formula & space group & case & theory & density of states within about 0.2 eV of the Fermi level [states/eV per atom] \\
\hline
NbIrGa5 & P4/mmm & at 15 GPa & LAK & 0.398 \\